DFT results

| Crystal | Case | Theory | Remark | Result |
|---|---|---|---|---|
| substrate-free Hf₀.₅Zr₀.₅O₂ film 6 cation layers thick, cut parallel to the (001) plane of the tetragonal P42/nmc crystal | indices based on a 3.6 × 3.6 × 5.2 Å unit cell, layered Hf/Zr ordering, 1 adsorbed HF per face, 26 Å² surface cell | r2SCAN+rVV10 | not checked against measurements; the film left that phase as it relaxed, and what it became depends on the search; sensitive to the arrangement of H; the k-mesh can miss a band edge | ionization energy of the surface with the higher vacuum level 7.90 eV; lower of the two faces' vacuum levels minus the valence band edge energy 7.76 eV; depth of the conduction band minimum below the higher of the two surface vacuum levels 3.39 eV; EEA on the low-vacuum-level side of the slab 3.25 eV |
| substrate-free HfO₂ film 8 cation layers thick, cut parallel to the (112) plane of the tetragonal P42/nmc crystal | hkl for a 3.6 × 3.6 × 5.2 Å cell, ε_biax = +3%, bare | HSE06 on r2SCAN+rVV10 geometries | this method missed its lab check; it may have no barrier to the lower form; only metastable; the k-mesh can miss a band edge | ionization energy from the bulk VBM averaged over both surfaces 6.96 eV |